Computed values

Cu<sub>4</sub>Hg<sub>2</sub>SiGeS<sub>4</sub>Se<sub>4</sub> (space group #1)
functional: DFT-r2SCAN
ΔE<sub>mix</sub> vs. C2 Cu<sub>2</sub>HgGeS<sub>2</sub>Se<sub>2</sub> and C2 Cu<sub>2</sub>HgSiS<sub>2</sub>Se<sub>2</sub>: 1.076 meV atom⁻¹